Compound  Space group  System  Method  EA [eV]
MgGa2SiN4  I-42m  (101) surface, ending in half a plane of Mg over N, from the bulk band edges  DFT-r2SCAN  2.24
Cu2CdGeSe2S2  Fmm2  (111) surface, half a plane of Cd termination above S, from the bulk band edges  DFT-r2SCAN  4.81
InAl2P3  Cc  (010) surface, ending in InAlP over P, from the bulk band edges  DFT-r2SCAN  3.78
CuAl2AsSe2  I-4m2  (100) surface, CuAl2AsSe2 termination above CuAl2AsSe2, from the bulk band edges  DFT-HSE06  3.84
A-site-ordered perovskite CaCu3Mn4O12  -  (100) surface, 2 O termination above 2 O and 4 Mn, from the bulk band edges  DFT-HSE06  6.26
KNaGeO3  Pna21  (110) surface, Na termination above KO, from the bulk band edges  DFT-HSE06  0.22
BaPd2O3  I41/amd  (101) surface, half a plane of Pd termination above BaO, from the bulk band edges  DFT-r2SCAN  2.05
ZnIn2SnSb4  I-42m  (110) surface, ending in ZnSnSb2 over Sb, from the bulk band edges  DFT-HSE06  4.44
Ni3O4  Cmmm  (111) surface, O termination above O and 2 Ni, from the bulk band edges  DFT-HSE06  5.10
HfTi2Pt4Sb4  I-42m  (110) surface, ending in Pt over Ti2Sb2, from the bulk band edges  DFT-HSE06  3.30
ZnInGaO4  Cmcm  (110) surface, ending in ZnGa over O, from the bulk band edges  DFT-HSE06  4.53
In3GaN4  Cm  (001) surface, half a plane of In termination above N, from the bulk band edges  DFT-r2SCAN  4.70
CdZnTeSe  Cc  (001) surface, Zn (out of CdZn) termination above TeSe, from the bulk band edges  DFT-HSE06  3.93
SrTi2O5  C2  (001) surface, half a plane of Sr termination above O, from the bulk band edges  DFT-r2SCAN  2.31
CdZn2S3  Cc  (101) surface, S termination above CdZn2S, from the bulk band edges  DFT-HSE06  3.83
monoclinic yttrium oxytungstate  -  (100) surface, half a plane of YO2 termination above O, from the bulk band edges  DFT-HSE06  2.84